Simulation summary

the trigonal AuCuSn₂ (11-20) surface [P-3m1, trigonal] (t_film = 6.5 Å) was studied in PBE, where its surface energy σ equals 0.71 J/m^2.
Within PBE, the monoclinic Al₄GeO₈ (001) surface [C2/m, monoclinic] (t_film = 22.8 Å) is found to have a surface energy σ of 1.41 J/m^2.
Within r2SCAN+SOC, the (110) surface of LaPtGe [I41md] (6.0 Å film) (remark: doubtful: it includes the strain energy of another functional's geometry) is found to have a surface energy σ of 1.12 J/m^2.
the orthorhombic Ta₂O₅ (010) surface [Pmmn, orthorhombic] (t_film = 19.5 Å) was studied in PBE (remark: doubtful: it includes the strain energy of another functional's geometry), where its surface energy σ equals 0.62 J/m^2.
Within SevenNet-0 (machine-learned potential), the tetragonal Th₃Si₂ (101) surface [P4/mbm, tetragonal] (t_film = 7.3 Å) is found to have a surface energy σ of 1.13 J/m^2.
the hexagonal CdSe (11-20) surface [P6₃/mmc, hexagonal] (t_film = 6.1 Å) was studied in PBE, where its surface energy σ equals 0.24 J/m^2.
the C54-TiSi₂ (001) surface (t_film = 10.7 Å) was studied in PBE, where its surface energy σ equals 1.90 J/m^2.
the orthorhombic Fe₂PtNi (110) surface [Pmmm, orthorhombic] (t_film = 4.2 Å) was studied in PET-OMat-S (machine-learned potential), where its surface energy σ equals 1.85 J/m^2.
Within PBEsol, the (010) surface of Nb6AsP5 [Imm2] (15.1 Å film) is found to have a surface energy σ of 3.08 J/m^2.
The (100) surface of Sr2HfSnO6 [I4/m] (5.6 Å film) was studied in LDA, where its surface energy σ equals 1.30 J/m^2.
Within PW91, the hexagonal LiFeN (11-20) surface [P6₃mc, hexagonal] (t_film = 7.3 Å) (remark: doubtful: it includes the strain energy of another functional's geometry) is found to have a surface energy σ of 1.77 J/m^2.
Within PBE, the (010) surface of AlBN2 [Pmc21] (20.1 Å film) (remark: doubtful: it includes the strain energy of another functional's geometry) is found to have a surface energy σ of 2.79 J/m^2.
Within LDA, the (11-20) surface of Hg2STe [R3m] (6.5 Å film) is found to have a surface energy σ of 0.27 J/m^2.
The (11-20) surface of ilmenite CdSnO3 [R-3] (8.2 Å film) was studied in PET-OMAD-S (machine-learned potential), where its surface energy σ equals 1.13 J/m^2.
the B2 PdAl (110) surface [Pm-3m, cubic] (t_film = 4.4 Å) was studied in RPBE, where its surface energy σ equals 1.07 J/m^2.
the L10 NiFe (110) surface [P4/mmm, tetragonal] (t_film = 8.7 Å) was studied in PBEsol, where its surface energy σ equals 2.76 J/m^2.
Within PBEsol, the alpha-NaVO₃ (001) surface (t_film = 5.5 Å) is found to have a surface energy σ of 0.35 J/m^2.
Within MACE-MPA-0+D3(BJ) (machine-learned potential), the β-HgS (110) surface (t_film = 16.6 Å) is found to have a surface energy σ of 0.34 J/m^2.
Within MEAM (force field), the rhombohedral CoNi (10-10) surface [R-3m, rhombohedral] (t_film = 4.9 Å) is found to have a surface energy σ of 1.96 J/m^2.
the beta-LiPb (110) surface [Pm-3m, cubic] (t_film = 12.4 Å) was studied in PBEsol, where its surface energy σ equals 0.54 J/m^2.
Within PET-OMAD-S (machine-learned potential), the (100) surface of LaRhGe3 [I4mm] (4.4 Å film) is found to have a surface energy σ of 0.99 J/m^2.
the rhombohedral IrPd (11-20) surface [R-3m, rhombohedral] (t_film = 9.5 Å) was studied in PET-OMat-S (machine-learned potential), where its surface energy σ equals 2.09 J/m^2.
the orthorhombic Ta₂W₂Mo (010) surface [Fmm2, orthorhombic] (t_film = 9.1 Å) was studied in PET-MAD-S 1.6 (machine-learned potential), where its surface energy σ equals 2.99 J/m^2.
Within PBE, the monoclinic Al₅GaSb₆ (010) surface [Cm, monoclinic] (t_film = 13.2 Å) is found to have a surface energy σ of 0.56 J/m^2.